Relaxed structures from a DFT study of these cases, among others:
- the reaction 1/2 H2(g) → H(surface) on initially bare Ag(111), after adsorbing 1.2 H per nm²
- the reaction H(g) → H(surface) on initially bare Ag(111), after adsorbing 1.2 H per nm²
- the removal of one surface atom as Ag(g) on initially bare Ag(111), after adsorbing 1.2 H per nm²
- the removal of one surface atom as AgH(g) on initially bare Ag(111), after adsorbing 1.2 H per nm²
- the removal of one surface atom as Ag(g) on bare Ag(111)
- the reaction 1/2 H2(g) → H(surface) on initially bare Ag(111), after adsorbing 3.5 H per nm²
- the reaction H(g) → H(surface) on initially bare Ag(111), after adsorbing 3.5 H per nm²
- the removal of one surface atom as Ag(g) on initially bare Ag(111), after adsorbing 3.5 H per nm²

They can include metastable forms and reference structures, such as a clean host or a free molecule. Learned potentials proposed many of the starting structures, and made any amorphous part.

The surface at one coverage (Ag60H), relaxed in r2SCAN+rVV10 with the first 24 atoms held:
61
Lattice="9.9855 0 0 -4.9928 8.6477 0 0 0 29" pbc="T T F"
Ag 3.329 0 2
Ag 8.321 0 2
Ag 0.832 1.441 2
Ag 5.825 1.441 2
Ag -1.664 2.883 2
Ag 3.329 2.883 2
Ag 0.832 4.324 2
Ag 5.825 4.324 2
Ag -1.664 5.765 2
Ag 3.329 5.765 2
Ag -4.161 7.206 2
Ag 0.832 7.206 2
Ag 1.664 0 4.354
Ag 6.657 0 4.354
Ag -0.832 1.441 4.354
Ag 4.161 1.441 4.354
Ag 1.664 2.883 4.354
Ag 6.657 2.883 4.354
Ag -0.832 4.324 4.354
Ag 4.161 4.324 4.354
Ag -3.329 5.765 4.354
Ag 1.664 5.765 4.354
Ag -0.832 7.206 4.354
Ag 4.161 7.206 4.354
Ag 2.489 1.429 6.686
Ag 7.484 1.431 6.694
Ag -0.007 2.87 6.686
Ag 4.989 2.873 6.685
Ag 2.49 4.314 6.686
Ag 7.477 4.314 6.704
Ag -0.006 5.757 6.685
Ag 4.99 5.754 6.685
Ag -2.502 7.197 6.694
Ag 2.488 7.198 6.685
Ag -0.003 8.632 6.704
Ag 4.99 8.643 6.705
Ag 5.812 1.421 9.023
Ag 3.317 2.862 9.021
Ag 8.309 2.86 9.023
Ag 0.819 4.304 9.021
Ag -1.676 5.745 9.023
Ag 3.317 5.746 9.021
Ag 5.814 7.185 9.024
Ag -1.679 8.626 9.023
Ag 3.315 8.628 9.024
Ag 0.832 1.442 9.055
Ag 5.788 4.303 9.053
Ag 0.832 7.164 9.053
Ag 4.158 1.401 11.355
Ag 9.138 1.427 11.371
Ag 1.643 2.849 11.43
Ag 6.638 2.858 11.368
Ag -0.868 4.303 11.355
Ag 4.163 4.305 11.429
Ag 6.639 5.75 11.37
Ag 1.644 5.759 11.429
Ag -0.847 7.179 11.367
Ag 4.159 7.207 11.361
Ag -3.335 8.629 11.371
Ag 1.657 8.626 11.369
H 2.483 4.303 12.358

A gas (AgH), relaxed in r2SCAN+rVV10:
2
AgH
Ag 0 0.009 -0.803
H 0 -0.009 0.803

The surface at one coverage (Ag60H3), relaxed in r2SCAN+rVV10 with the first 24 atoms held:
63
Lattice="9.9855 0 0 -4.9928 8.6477 0 0 0 29" pbc="T T F"
Ag 3.329 0 2
Ag 8.321 0 2
Ag 0.832 1.441 2
Ag 5.825 1.441 2
Ag -1.664 2.883 2
Ag 3.329 2.883 2
Ag 0.832 4.324 2
Ag 5.825 4.324 2
Ag -1.664 5.765 2
Ag 3.329 5.765 2
Ag -4.161 7.206 2
Ag 0.832 7.206 2
Ag 1.664 0 4.354
Ag 6.657 0 4.354
Ag -0.832 1.441 4.354
Ag 4.161 1.441 4.354
Ag 1.664 2.883 4.354
Ag 6.657 2.883 4.354
Ag -0.832 4.324 4.354
Ag 4.161 4.324 4.354
Ag -3.329 5.765 4.354
Ag 1.664 5.765 4.354
Ag -0.832 7.206 4.354
Ag 4.161 7.206 4.354
Ag 2.491 1.433 6.7
Ag 7.476 1.433 6.697
Ag -0.001 2.882 6.698
Ag 4.992 2.867 6.697
Ag 2.483 4.316 6.697
Ag 7.484 4.316 6.7
Ag -0.001 5.75 6.697
Ag 4.992 5.764 6.698
Ag -2.51 7.198 6.697
Ag 2.491 7.198 6.7
Ag -0.001 8.647 6.698
Ag 4.992 8.632 6.697
Ag 0.821 1.423 9.024
Ag 3.318 2.864 9.024
Ag 8.31 2.864 9.024
Ag 5.814 4.306 9.024
Ag -1.675 5.747 9.024
Ag 3.318 5.747 9.024
Ag 0.821 7.188 9.024
Ag -1.675 8.629 9.025
Ag 3.317 8.629 9.024
Ag 5.814 1.422 9.113
Ag 0.821 4.305 9.114
Ag 5.813 7.188 9.114
Ag 9.142 1.424 11.347
Ag 4.149 4.306 11.348
Ag -0.843 7.189 11.348
Ag 4.165 1.424 11.438
Ag 1.646 2.878 11.441
Ag 6.638 2.852 11.441
Ag -0.829 4.306 11.439
Ag 1.646 5.734 11.441
Ag 6.638 5.761 11.439
Ag 4.164 7.189 11.439
Ag -3.347 8.617 11.443
Ag 1.645 8.643 11.439
H 2.482 1.424 12.35
H 7.478 4.308 12.347
H 2.485 7.188 12.347

The surface at one coverage (Ag60H4), relaxed in r2SCAN+rVV10 with the first 24 atoms held:
64
Lattice="9.9855 0 0 -4.9928 8.6477 0 0 0 29" pbc="T T F"
Ag 3.329 0 2
Ag 8.321 0 2
Ag 0.832 1.441 2
Ag 5.825 1.441 2
Ag -1.664 2.883 2
Ag 3.329 2.883 2
Ag 0.832 4.324 2
Ag 5.825 4.324 2
Ag -1.664 5.765 2
Ag 3.329 5.765 2
Ag -4.161 7.206 2
Ag 0.832 7.206 2
Ag 1.664 0 4.354
Ag 6.657 0 4.354
Ag -0.832 1.441 4.354
Ag 4.161 1.441 4.354
Ag 1.664 2.883 4.354
Ag 6.657 2.883 4.354
Ag -0.832 4.324 4.354
Ag 4.161 4.324 4.354
Ag -3.329 5.765 4.354
Ag 1.664 5.765 4.354
Ag -0.832 7.206 4.354
Ag 4.161 7.206 4.354
Ag 9.974 -0.001 6.696
Ag 2.493 1.435 6.686
Ag 7.484 1.425 6.695
Ag -0.004 2.876 6.696
Ag 4.988 2.875 6.685
Ag 2.493 4.316 6.685
Ag 7.483 4.326 6.696
Ag -0.011 5.753 6.696
Ag 4.989 5.759 6.696
Ag -2.491 7.196 6.696
Ag 2.501 7.202 6.696
Ag -0.004 8.64 6.696
Ag 3.323 0 9.033
Ag 0.835 1.437 9.033
Ag 5.801 1.431 9.033
Ag 8.308 2.868 9.006
Ag 0.835 4.298 9.033
Ag 5.801 4.305 9.034
Ag 3.324 5.735 9.034
Ag 0.826 7.188 9.006
Ag 5.818 7.195 9.008
Ag 3.319 2.867 9.073
Ag -1.674 5.75 9.094
Ag 3.32 8.632 9.094
Ag 6.675 2.868 11.336
Ag 1.642 5.774 11.336
Ag -3.351 8.61 11.338
Ag 9.145 1.407 11.423
Ag -0.84 4.328 11.418
Ag 6.665 5.74 11.423
Ag -0.858 7.183 11.423
Ag 4.135 7.202 11.423
Ag 1.672 8.643 11.419
Ag 4.15 1.433 11.494
Ag 1.663 2.869 11.494
Ag 4.15 4.305 11.501
H -0.033 2.868 12.347
H 0.004 8.611 12.347
H 3.32 2.868 12.444
H 4.999 5.774 12.352

The surface at one coverage (Ag60H6), relaxed in r2SCAN+rVV10 with the first 24 atoms held:
66
Lattice="9.9855 0 0 -4.9928 8.6477 0 0 0 29" pbc="T T F"
Ag 3.329 0 2
Ag 8.321 0 2
Ag 0.832 1.441 2
Ag 5.825 1.441 2
Ag -1.664 2.883 2
Ag 3.329 2.883 2
Ag 0.832 4.324 2
Ag 5.825 4.324 2
Ag -1.664 5.765 2
Ag 3.329 5.765 2
Ag -4.161 7.206 2
Ag 0.832 7.206 2
Ag 1.664 0 4.354
Ag 6.657 0 4.354
Ag -0.832 1.441 4.354
Ag 4.161 1.441 4.354
Ag 1.664 2.883 4.354
Ag 6.657 2.883 4.354
Ag -0.832 4.324 4.354
Ag 4.161 4.324 4.354
Ag -3.329 5.765 4.354
Ag 1.664 5.765 4.354
Ag -0.832 7.206 4.354
Ag 4.161 7.206 4.354
Ag 2.493 1.438 6.693
Ag 7.485 1.434 6.692
Ag -0.002 2.878 6.693
Ag 4.99 2.878 6.698
Ag 2.492 4.317 6.692
Ag 7.486 4.32 6.693
Ag -0.003 5.761 6.698
Ag 4.991 5.761 6.693
Ag -2.501 7.199 6.692
Ag 2.493 7.202 6.693
Ag -0.002 8.643 6.693
Ag 4.99 8.643 6.698
Ag 0.823 1.427 9.041
Ag 5.816 1.432 9.04
Ag 3.324 2.871 9.039
Ag 0.824 4.315 9.04
Ag 5.816 4.309 9.041
Ag -1.669 5.754 9.039
Ag 0.823 7.192 9.041
Ag 5.816 7.197 9.04
Ag 3.324 8.636 9.039
Ag 8.313 2.87 9.052
Ag 3.32 5.753 9.052
Ag -1.672 8.635 9.052
Ag 1.658 2.873 11.342
Ag 6.651 5.756 11.342
Ag 1.658 8.639 11.342
Ag 4.152 1.427 11.478
Ag 9.144 1.436 11.472
Ag 6.655 2.873 11.474
Ag -0.841 4.309 11.478
Ag 4.152 4.319 11.472
Ag 1.662 5.756 11.474
Ag -0.841 7.201 11.472
Ag 4.152 7.192 11.478
Ag -3.331 8.638 11.474
H 4.986 2.873 12.386
H 8.314 2.873 12.412
H -0.007 5.755 12.386
H 3.321 5.755 12.412
H -1.671 8.638 12.412
H 4.986 8.638 12.386

The surface at one coverage (Ag60H9), relaxed in r2SCAN+rVV10 with the first 24 atoms held:
69
Lattice="9.9855 0 0 -4.9928 8.6477 0 0 0 29" pbc="T T F"
Ag 3.329 0 2
Ag 8.321 0 2
Ag 0.832 1.441 2
Ag 5.825 1.441 2
Ag -1.664 2.883 2
Ag 3.329 2.883 2
Ag 0.832 4.324 2
Ag 5.825 4.324 2
Ag -1.664 5.765 2
Ag 3.329 5.765 2
Ag -4.161 7.206 2
Ag 0.832 7.206 2
Ag 1.664 0 4.354
Ag 6.657 0 4.354
Ag -0.832 1.441 4.354
Ag 4.161 1.441 4.354
Ag 1.664 2.883 4.354
Ag 6.657 2.883 4.354
Ag -0.832 4.324 4.354
Ag 4.161 4.324 4.354
Ag -3.329 5.765 4.354
Ag 1.664 5.765 4.354
Ag -0.832 7.206 4.354
Ag 4.161 7.206 4.354
Ag 2.489 1.44 6.692
Ag 7.482 1.432 6.692
Ag 0.003 2.877 6.692
Ag 4.991 2.88 6.697
Ag 2.492 4.313 6.692
Ag 7.483 4.324 6.695
Ag -0.007 5.759 6.696
Ag 4.996 5.76 6.695
Ag -2.502 7.197 6.695
Ag 2.491 7.206 6.692
Ag 0.003 8.641 6.692
Ag 4.991 8.639 6.696
Ag 8.305 2.891 9.009
Ag 3.344 5.756 9.008
Ag -1.679 8.624 9.008
Ag 8.316 0.002 9.056
Ag 0.816 1.438 9.055
Ag 5.811 1.427 9.057
Ag 3.323 2.864 9.057
Ag 0.836 4.32 9.055
Ag 5.825 4.324 9.078
Ag -1.68 5.757 9.075
Ag 0.836 7.191 9.054
Ag 5.825 7.189 9.075
Ag 4.118 1.368 11.411
Ag 9.112 1.504 11.411
Ag 6.604 2.874 11.431
Ag 4.179 4.274 11.431
Ag -0.807 4.361 11.427
Ag 1.738 5.76 11.41
Ag -0.808 7.159 11.425
Ag 4.18 7.247 11.428
Ag -3.382 8.645 11.425
Ag 1.662 2.878 11.612
Ag 6.653 5.759 11.634
Ag 1.661 8.644 11.611
H 2.48 1.364 12.368
H 7.477 1.51 12.371
H -0.059 2.925 12.366
H 5.77 4.23 12.422
H 2.561 4.348 12.371
H -1.565 5.761 12.418
H 2.562 7.177 12.366
H 5.771 7.291 12.418
H -0.059 8.595 12.368

The surface at one coverage (Ag60H12), relaxed in r2SCAN+rVV10 with the first 24 atoms held:
72
Lattice="9.9855 0 0 -4.9928 8.6477 0 0 0 29" pbc="T T F"
Ag 3.329 0 2
Ag 8.321 0 2
Ag 0.832 1.441 2
Ag 5.825 1.441 2
Ag -1.664 2.883 2
Ag 3.329 2.883 2
Ag 0.832 4.324 2
Ag 5.825 4.324 2
Ag -1.664 5.765 2
Ag 3.329 5.765 2
Ag -4.161 7.206 2
Ag 0.832 7.206 2
Ag 1.664 0 4.354
Ag 6.657 0 4.354
Ag -0.832 1.441 4.354
Ag 4.161 1.441 4.354
Ag 1.664 2.883 4.354
Ag 6.657 2.883 4.354
Ag -0.832 4.324 4.354
Ag 4.161 4.324 4.354
Ag -3.329 5.765 4.354
Ag 1.664 5.765 4.354
Ag -0.832 7.206 4.354
Ag 4.161 7.206 4.354
Ag 2.493 1.435 6.695
Ag 7.486 1.435 6.695
Ag -0.004 2.876 6.695
Ag 4.989 2.876 6.695
Ag 2.493 4.318 6.695
Ag 7.485 4.317 6.695
Ag -0.004 5.759 6.695
Ag 4.989 5.759 6.695
Ag -2.5 7.2 6.695
Ag 2.493 7.2 6.695
Ag -0.004 8.641 6.695
Ag 4.989 8.641 6.695
Ag 0.828 1.434 9.045
Ag 5.821 1.434 9.045
Ag 3.324 2.876 9.045
Ag 8.317 2.875 9.045
Ag 0.828 4.317 9.045
Ag 5.82 4.316 9.045
Ag -1.669 5.758 9.045
Ag 3.324 5.758 9.046
Ag 0.828 7.199 9.045
Ag 5.82 7.199 9.045
Ag -1.669 8.64 9.045
Ag 3.324 8.64 9.045
Ag 4.159 1.439 11.472
Ag 9.152 1.439 11.472
Ag 1.663 2.881 11.471
Ag 6.655 2.881 11.472
Ag -0.834 4.322 11.471
Ag 4.159 4.322 11.473
Ag 1.663 5.763 11.473
Ag 6.655 5.763 11.472
Ag -0.834 7.204 11.472
Ag 4.159 7.204 11.475
Ag -3.331 8.645 11.472
Ag 1.663 8.645 11.472
H 2.494 1.439 12.309
H 7.487 1.439 12.309
H -0.002 2.88 12.309
H 4.991 2.88 12.309
H 2.494 4.321 12.309
H 7.487 4.321 12.309
H -0.002 5.762 12.309
H 4.991 5.762 12.31
H -2.498 7.204 12.309
H 2.494 7.204 12.31
H -0.002 8.645 12.309
H 4.991 8.645 12.31

The surface at one coverage (Ag60H18), relaxed in r2SCAN+rVV10 with the first 24 atoms held:
78
Lattice="9.9855 0 0 -4.9928 8.6477 0 0 0 29" pbc="T T F"
Ag 3.329 0 2
Ag 8.321 0 2
Ag 0.832 1.441 2
Ag 5.825 1.441 2
Ag -1.664 2.883 2
Ag 3.329 2.883 2
Ag 0.832 4.324 2
Ag 5.825 4.324 2
Ag -1.664 5.765 2
Ag 3.329 5.765 2
Ag -4.161 7.206 2
Ag 0.832 7.206 2
Ag 1.664 0 4.354
Ag 6.657 0 4.354
Ag -0.832 1.441 4.354
Ag 4.161 1.441 4.354
Ag 1.664 2.883 4.354
Ag 6.657 2.883 4.354
Ag -0.832 4.324 4.354
Ag 4.161 4.324 4.354
Ag -3.329 5.765 4.354
Ag 1.664 5.765 4.354
Ag -0.832 7.206 4.354
Ag 4.161 7.206 4.354
Ag 0.021 0.009 6.696
Ag 2.493 1.444 6.697
Ag 7.479 1.44 6.691
Ag 0.011 2.885 6.713
Ag 4.982 2.87 6.7
Ag 2.497 4.33 6.718
Ag 7.48 4.312 6.685
Ag 0 5.756 6.712
Ag 4.981 5.784 6.688
Ag -2.5 7.195 6.696
Ag 2.505 7.205 6.691
Ag 0.001 8.632 6.738
Ag 8.312 0.013 9.02
Ag 8.28 2.902 9.027
Ag 5.808 4.294 9.014
Ag -1.637 5.766 9.046
Ag 5.808 1.426 9.091
Ag 0.816 1.451 9.127
Ag 3.308 2.845 9.075
Ag 0.836 4.316 9.117
Ag 3.307 5.737 9.113
Ag 0.835 7.219 9.07
Ag -1.625 8.61 9.065
Ag -4.157 7.204 9.169
H -3.297 5.723 10.005
H -3.289 8.636 10.038
H 8.926 1.471 10.08
H 4.264 4.133 10.107
H 4.107 7.184 10.06
H 1.605 2.719 10.366
H -0.84 4.531 10.437
H 1.765 5.786 10.432
Ag 5.036 0.032 11.51
Ag -2.524 4.457 11.517
Ag 2.661 7.244 11.542
Ag 2.453 1.441 11.556
Ag 7.605 1.525 11.551
Ag 4.926 2.994 11.571
Ag 0.084 5.784 11.602
H 6.733 0.045 12.276
H 4.158 1.493 12.309
Ag 0.056 2.953 12.328
H 6.689 2.961 12.25
Ag -2.441 7.249 12.369
Ag 2.514 4.424 12.541
H -0.589 7.218 12.545
Ag 0.058 0.069 12.616
Ag 5.031 5.829 12.637
H 1.844 0.278 12.914
H 9.002 1.589 12.904
H -3.121 5.616 12.902
H 4.233 4.164 12.96
H 0.757 4.534 12.951
H 3.92 7.236 12.962

The surface at one coverage (Ag60H24), relaxed in r2SCAN+rVV10 with the first 24 atoms held:
84
Lattice="9.9855 0 0 -4.9928 8.6477 0 0 0 29" pbc="T T F"
Ag 3.329 0 2
Ag 8.321 0 2
Ag 0.832 1.441 2
Ag 5.825 1.441 2
Ag -1.664 2.883 2
Ag 3.329 2.883 2
Ag 0.832 4.324 2
Ag 5.825 4.324 2
Ag -1.664 5.765 2
Ag 3.329 5.765 2
Ag -4.161 7.206 2
Ag 0.832 7.206 2
Ag 1.664 0 4.354
Ag 6.657 0 4.354
Ag -0.832 1.441 4.354
Ag 4.161 1.441 4.354
Ag 1.664 2.883 4.354
Ag 6.657 2.883 4.354
Ag -0.832 4.324 4.354
Ag 4.161 4.324 4.354
Ag -3.329 5.765 4.354
Ag 1.664 5.765 4.354
Ag -0.832 7.206 4.354
Ag 4.161 7.206 4.354
Ag 2.495 1.439 6.699
Ag 7.488 1.439 6.699
Ag -0.002 2.88 6.699
Ag 4.991 2.88 6.699
Ag 2.495 4.322 6.699
Ag 7.488 4.322 6.699
Ag -0.001 5.763 6.699
Ag 4.991 5.763 6.699
Ag -2.497 7.204 6.699
Ag 2.495 7.204 6.699
Ag -0.001 8.645 6.699
Ag 4.991 8.645 6.699
Ag 3.33 0.003 9.101
Ag 8.322 0.002 9.1
Ag 0.834 1.444 9.1
Ag 5.826 1.444 9.1
Ag -1.663 2.885 9.1
Ag 3.33 2.885 9.099
Ag 0.833 4.326 9.1
Ag 5.826 4.326 9.101
Ag -1.662 5.767 9.101
Ag 3.329 5.767 9.1
Ag -4.159 7.209 9.1
Ag 0.833 7.209 9.101
H 1.667 0.005 10.039
H 6.659 0.005 10.042
H -0.829 1.446 10.041
H 4.163 1.447 10.042
H 1.668 2.888 10.041
H 6.661 2.887 10.041
H -0.83 4.328 10.042
H 4.163 4.328 10.041
H -3.325 5.769 10.039
H 1.666 5.77 10.042
H -0.829 7.212 10.042
H 4.164 7.212 10.036
Ag 1.673 0.017 12.045
Ag 6.665 0.014 12.047
Ag -0.822 1.457 12.043
Ag 4.168 1.458 12.046
Ag 1.674 2.901 12.045
Ag 6.666 2.896 12.046
Ag -0.825 4.34 12.046
Ag 4.171 4.341 12.043
Ag -3.32 5.78 12.045
Ag 1.672 5.783 12.047
Ag -0.826 7.222 12.045
Ag 4.17 7.222 12.047
H 8.33 0.015 12.848
H 0.843 1.459 12.849
H 5.832 1.455 12.85
H 3.338 2.901 12.85
H 5.836 4.337 12.848
H 3.337 5.781 12.848
H -4.151 7.222 12.845
H 3.335 0.016 12.85
H -1.654 2.895 12.85
H 0.839 4.341 12.85
H -1.658 5.78 12.85
H 0.836 7.222 12.852
